DFT results

SiC (space group No. 216), substitutional Ti on the Si site at the C-core 30° Shockley partial, Burgers vector 1/6⟨112⟩, line along ⟨110⟩, glide plane (111), core structure: glide set, with its core atoms paired along the line, one defect per 12.3 Å of line by dielectric-dependent r²SCAN hybrid on r²SCAN geometries (remark: the same calculation in r2SCAN missed its lab check in Si) -> Eb to the dislocation (q = 0, Eb > 0 attractive) 0.77 eV